Calculated properties

Sr4Zn2AlSi5 in P-6m2 / DFT-r2SCAN / wavelength of the dip in reflectivity 580 nm / reflectivity at the dip wavelength 33 %